With DD-r²SCANH, we obtain for ordered Cd0.75Hg0.25S0.5Se0.5 in R3m ([0001]–[11-20] shear strain: +2.25%) a calculated energy gap of 1.19 eV. With LDA, we obtain for PbBi2S4 in R-3m a calculated energy gap of 0.39 eV. Calculations on In2NP in P3m1 (at 1 GPa) with HSE06 yield a calculated energy gap of 0.00 eV. Calculations on Sc4InN2S in P-6m2 with HISS yield a calculated energy gap of 0.00 eV. Calculations on PtPd5 in Cmmm with HSE06 yield a calculated energy gap of 0.00 eV. With HSE06, we obtain for LaYRhGe in Amm2 a calculated energy gap of 0.00 eV. With LDA, we obtain for Se2S in C2 a calculated energy gap of 1.11 eV. With PBEsol+SOC, we obtain for W3Fe5 in P4/mmm a calculated energy gap of 0.00 eV.